Computed values

amorphous indium zinc oxide with an atomic In:Zn ratio of 1:2, Zn atom (neighbours O at 1.92, 1.97 and 2.00 Å; H at 1.75 Å; nearest metal In at 2.78 Å; 1.75 Å from the defect) at an O vacancy holding one H (charge +1; as H on metal; the missing O was bonded to 2 In and 2 Zn; nearest metals Zn at 2.0 Å, Zn at 2.1 Å, In at 2.1 Å, In at 2.4 Å and Zn at 3.4 Å) by r²SCAN (remark: not checked against measurements; a learned potential made the glass; without the cell's charged background, about 0.2 eV higher per unit of positive charge; with the core hole its sign may differ) => initial-state chemical shift of the Zn 1s binding energy from its mean in the defect-free film 0.92 eV, initial-state ΔBE(Zn 1s) vs. the same atom without the defect 0.64 eV
amorphous Ga-Zn oxide (Ga:Zn = 1:5), Zn atom (bonded to 4 O; 2.30 Å from the defect) at interstitial H (charge +1; as a hydroxyl; nearest metals Zn at 2.3 Å, Zn at 2.4 Å, Zn at 2.5 Å, Zn at 2.7 Å and Zn at 3.0 Å) by r²SCAN (remark: not checked against measurements; a learned potential made the glass; without the cell's charged background, about 0.2 eV higher per unit of positive charge; with the core hole its sign may differ) => initial-state chemical shift of the Zn 1s binding energy from its mean in the defect-free film 0.71 eV, initial-state ΔBE(Zn 1s) vs. the same atom without the defect 0.36 eV